Calculated properties

* Q³ α-cristobalite SiO<sub>2</sub>(101) surface (4.9 SiOH nm⁻²), band of the O-H stretch of hydrogen-bonded OH bonded to Si (the higher in wavenumber of 2 such; one mode per cell) at the reacting site after the step O-SiMe3* + SiH2(NEt2)2 → O-SiH2(NEt2)* + SiMe3(NEt2) (earlier: SiMe3(NMe2) binds at O-H and loses NMe2 as HNMe2), cell area 1.6 nm²: rev-vdW-DF2 (remark: such values missed their lab check in r2SCAN+rVV10; the product may have lower forms) harmonic frequency ω 3365 cm⁻¹
* Sc adatom on free-standing single-layer hexagonal BN with a four-atom vacancy (one N plus its three nearest neighbours) whose 6 rim atoms are singly H-terminated: HSE06+rVV10 on r2SCAN+rVV10 geometries (remark: not checked against measurements; a trap on the path costs more to leave) cross-layer diffusion barrier starting at the landing site 1.04 eV
* encounter complex for gas-phase conversion of TaH(CH<sub>3</sub>)<sub>3</sub>Cl and AlH<sub>3</sub> into TaH<sub>2</sub>(CH<sub>3</sub>)<sub>3</sub> and AlH<sub>2</sub>Cl by ligand exchange, singlet spin state: r2SCAN-D4//ωB97X-D3(BJ) (remark: not checked against measurements) relative enthalpy ΔH at 298 K (isolated reactants taken as zero) -134.6 kJ mol⁻¹
* alpha-gallium(III) nitride, defect pair of a magnesium-on-gallium substitution and a gallium monovacancy, overall spin moment 1 μB when the defect charge is +1, 0 μB when it is 0: r2SCAN meta-GGA (remark: the spin is unsure; from an extrapolated curve; such barriers missed their lab check, and real ones can be far lower) classical activation energy for hole capture at charge 0, from the CC diagram 0.04 eV
* clean (101) face of TiO<sub>2</sub> in the anatase structure, O atom (bonded to Ru, and to Ti of the surface; one of 2 alike) of intact adsorbed RuO4, adsorbed at an areal density of 0.86/nm²: r2SCAN ΔSCF on r2SCAN+rVV10 geometries (remark: not checked against measurements; less sure, as electrons probably drifted into a level that the hole pulls down) E<sub>B</sub>(O 1s) − E<sub>B</sub>(O 1s, O bonded to Ru in RuO<sub>4</sub> gas) -1.30 eV, final-state contribution to the O 1s core-level shift relative to O bonded to Ru in gas-phase RuO<sub>4</sub> -2.08 eV
* reaction Rh(MeCp)(chd)* → Rh(cyclo[CH2CHCHCHCHCH])(MeCp)* + H* on Rh(211) precovered with 1.7 (MeCp) per nm², 1.78 nm² cell, chd: 1,3-cyclohexadiene: harmonic transition-state theory on r2SCAN+rVV10//rev-vdW-DF2 (remark: the same calculation in rev-vdW-DF2 missed its lab check on clean surfaces' barriers; an adsorbed state may be short-lived; the layer has a lower arrangement that the search missed; the barrier may be too high, as the path starts above the reactants' lowest state; the saddle has no imaginary mode on a rigid slab; DFT didn't follow the whole path; the slab's lower magnetic state isn't used; may be too fast, as any rise to the separated fragments isn't counted) log10(k<sub>f</sub>/s⁻¹) at 200 °C 2.4, log10(k<sub>f</sub>/s⁻¹) at 300 °C 4.0, log10(k<sub>f</sub>/s⁻¹) at 400 °C 5.2
* (110) face of GaAs whose topmost Ga atoms each carry one OH and whose topmost As atoms each carry one H, band of the O-H stretch of weakly hydrogen-bonded OH bonded to Ga (one mode per cell) at the reacting site after the step O-H* + MoO2Cl2 → O-MoO2Cl* + HCl, cell area 1.4 nm²: DFT (PBEsol) (remark: the product may have lower forms) harmonic frequency ω 3468 cm⁻¹
* HfF<sub>4</sub>(-111), reaction Hf* + 4 F* + Al(CH3)3(g) → Hf vacancy + HfF3(CH3)(g) + AlF(CH3)2(g) at a top Hf atom (originally bonded to 6 F), 1.78 nm² surface cell: ωB97M-V//r2SCAN+rVV10 (remark: r2SCAN+rVV10 missed its lab check on which materials etch) net reaction energy per atom removed 3.04 eV
* amorphous phase of In-Ga-Zn-O with 1:4:1 cation stoichiometry, Ga atom (with a share of the trapped electrons; neighbours O at 1.86, 1.87 and 2.03 Å; nearest metal Ga at 2.60 Å; 2.44 Å from the defect) at interstitial H (charge -1; as a hydroxyl; nearest metals Ga at 2.4 Å, Ga at 2.4 Å, Ga at 2.5 Å, In at 2.6 Å and Ga at 2.8 Å): r2SCAN meta-GGA (remark: a learned potential made the glass; metals trap two of the electrons, and in HSE06 such forms are almost never as stable as charge +1; includes a lasting rearrangement of the glass) gain ΔN<sub>s</sub> in sphere-integrated s-state occupation, referenced to the same atom in the defect-free system 0.10
* gaseous Si(SiMe3)Cl3, name: trichloro(trimethylsilyl)silane: G0W0@ωB97X-D3(BJ)//ωB97X-D3(BJ) (remark: not checked against measurements) binding energy of occupied level 12 counted down from the HOMO, degenerate levels counted once 22.4 eV, binding energy of occupied level 13 counted down from the HOMO, degenerate levels counted once 23.3 eV, binding energy of occupied level 14 counted down from the HOMO, degenerate levels counted once 25.1 eV, binding energy of occupied level 15 counted down from the HOMO, degenerate levels counted once 26.1 eV
* the aqueous oxidation of the Si-H bond of SiH(NH2)2-H (a cluster model of hydrogen-rich nitride or polysilazane) by peracetic acid, 3 further explicit waters, etchant at 1 mol/L, multistep oxidation: PBE0-D3(BJ)/SMD//B3LYP-D4 (remark: this method missed its lab check) Gibbs free energy of the reactant complex relative to the separated reactants at 25 °C 21.3 kJ mol⁻¹, ΔG<sub>IM</sub> relative to the sum of the isolated reactants (adduct intermediate, T = 25 °C) -25.0 kJ mol⁻¹, Gibbs free energy of TS2 (H–O bond formation, Si–H and O–O bond cleavage) relative to the separated reactants at 25 °C 16.8 kJ mol⁻¹, relative Gibbs energy of the post-reaction complex (25 °C, separated reactants as zero) -504.0 kJ mol⁻¹
* amorphous In-Ga-Zn oxide (In:Ga:Zn = 3:1:2), O vacancy with one H 2.7 Å away (charge 0; as H on metal; the missing O was bonded to 1 In, 1 Ga and 2 Zn; the metals nearest to the vacant site are Ga at 1.7 Å, In at 2.0 Å, Zn at 2.8 Å, Zn at 3.0 Å and Zn at 3.0 Å): r2SCAN meta-GGA (remark: not checked against measurements; a learned potential made the glass; it may ionize in a larger cell; this form is never the stable one in HSE06) standard deviation of the full EPR spectrum due to In, Ga and H hyperfine splittings 84.5 mT, residual In, Ga and H hyperfine-induced ESR width without the dominant nucleus (SD of the full spectrum about its centre) 43.4 mT, PR_spin (fraction of cell, ≈170 atoms) 0.044
* clean Ag(111) surface, etch step CHF3(g) → CHF2 (on 1 Ag) + F (on 3 Ag) (CHF3 breaking its C-F bond), 1.15 nm² surface cell: rev-vdW-DF2//r2SCAN+rVV10 (remark: not checked against measurements) pre-reaction adsorption energy, negative for a bound state -0.13 eV, reaction energy from the separated reactants to the product 0.99 eV
* the reaction CH2OH* → CHOH* + H* on Al-terminated Ni2Al3(10-11): harmonic transition-state theory on rev-vdW-DF2 (remark: this method missed its lab check on barriers) log10(k<sub>f</sub>/s⁻¹) at 200 °C -2.3, log10(k<sub>f</sub>/s⁻¹) at 300 °C 0.5, log10(k<sub>f</sub>/s⁻¹) at 400 °C 2.5, log10 of the site-normalized backward rate constant in s⁻¹ at unit coverages, 300 °C 3.2
* BN [F-43m], recoiling N atom, bonded to 4 B, 184-atom cell at 0 K, kicked about 3° off [-1-1-1], 3° from pointing at a bonded neighbour, on a line that passes 0.1 Å from the B atom 1.6 Å ahead: r2SCAN molecular dynamics (remark: not checked against measurements) E<sub>d</sub> (any lasting lattice damage) 93.0 eV, minimum recoil energy to create a vacancy–interstitial pair of either the recoiling atom or another atom 93.0 eV
* gaseous GeH2Cl2: ωB97X-D3(BJ) total dipole moment 2.02 D
* wurtzite AlN [P63mc], Be on Al's site next to C on N's site, charge +1, spin 1/2, about Cs symmetry, nucleus: Al with 3 N at 1.86 to 1.88 Å and 1 C at 1.94 Å, 1.94 Å from the atom with the most spin: PBEsol on HSE06 geometries (remark: this charge is never the stable one; the isotropic part lacks core polarization) isotropic hyperfine parameter a for ²⁷Al -16.9 MHz, ²⁷Al dipolar hyperfine coupling b (A<sub>∥</sub> = a<sub>iso</sub> + 2b) -0.46 MHz
* nitrogen vacancy (V_N) in the vicinity of the Si<sub>2</sub>N<sub>2</sub>O/Si(001) interface, site in the amorphous Si<sub>2</sub>N<sub>2</sub>O film, 2.4 Å off interface 1, CN = 3 (Si): HSE06 hybrid DFT (remark: one site in one model) net spin moment of the cell at charge -1 0.00 μ_B, shortest Si-Si distance across the vacancy in charge state -1 2.33 angstrom
* a bilayer of ZrSSe (S-Zr-Se from the bottom) on SnSe2 midway between AbC AbC and AbC BcA stacking, sites lettered from the bottom, anions in capitals, strained to a common lattice: DFT-LDA (remark: not checked against measurements) E − E(AbC AbC) 23.72 meV per unit cell, d<sub>int</sub> (distance between the layers' facing atomic planes) 2.979 angstrom, electrostatic potential of the top vacuum region relative to the bottom one -96.1 mV
* diamond(100)-2×1, clean, symmetric-dimer model, Cl atom (bonded to Mo) of intact adsorbed MoO2Cl2, adsorbed at an areal density of 0.99/nm²: HSE06 ΔSCF on r2SCAN+rVV10 geometries (remark: its lab check passed, but had no case like this; partly dissociated, with a bond stretched by over 18%) Cl 2p3/2 BE (vs. E<sub>vac</sub> of the adsorbate-free surface, one-point calibration to experiment) 203.53 eV
* solid Sr(hmds)2(tmeda), C2/c molecular crystal with 2 formula units in the primitive unit cell: rev-vdW-DF2 density 1.178 g/cm³, unique-axis length 17.388 angstrom
* YAl<sub>3</sub>N<sub>4</sub> [Cm], platinum-on-aluminum substitution, atomically ordered alloy, substitution at the 2a Wyckoff site, 4 neighbouring N atoms, average site–N distance 1.95 Å: r2SCAN with HSE06 band edges ZPL (h⁺ capture at q = -1) 1.96 eV, Franck–Condon shift for hole capture at charge -1 0.59 eV, mean energy of the phonons coupled to hole capture by a centre of charge -1 47 meV, classical barrier for nonradiative hole capture in charge state -1 0.81 eV, 300 K emission peak width (FWHM) for capture of a VBM hole by the -1 charge state 0.46 eV
* hydroxylated m-HfO<sub>2</sub>(-111) with 2.3 terminal OH, 2.3 bridging OH and 2.3 H<sub>2</sub>O per nm², C atom (in C2H6Al; bonded to 3 H and Al; C-Al 1.98 Å) of the adsorbed product of the step O-H* + AlMe3 → O-AlMe2* + CH4, adsorbed at an areal density of 0.76/nm²: HSE06 ΔSCF on r2SCAN+rVV10 geometries (remark: its lab check passed, but had no case like this; the product may have lower forms) C 1s BE (vs. E<sub>vac</sub> of the adsorbate-free surface, one-point calibration to experiment) 288.24 eV
* a Ge dangling bond (backed by two Ge and one O) with added OH near the interface of Al2O3 on Ge(001), 0.2 Å into the Ge from interface 2, the lower (001) face of Ge against Al2O3: r2SCAN meta-GGA (remark: one site in one model; shallow levels aren't counted; a lower structure may be missing; the passivant also bonds to other atoms) defect charge stable across the Ge bandgap 0.00 e